Calculated properties

A surface W atom (bonded to 10 W, and to O of the adsorbate; level with the adsorbate-free surface's top heavy atom; one of 2 alike) beside reacted CO2 (split into CO (on W) and O (on W)) on pristine W(110) (θ = 0.88 nm⁻²) was studied in r²SCAN ΔSCF on r²SCAN+rVV10 geometries (remark: its lab check passed, but had no case like this; other products may be lower), where its W 4f7/2 core-level binding energy relative to E_F (calibrated against one experimental peak) equals 31.32 eV, its W 4f7/2 relative binding energy (substrate line set to zero) equals -0.07 eV, its ΔBE_initial(W 4f7/2) vs. substrate peak equals 0.07 eV and its final-state component of the W 4f7/2 CLS (referenced to the substrate line) equals -0.14 eV.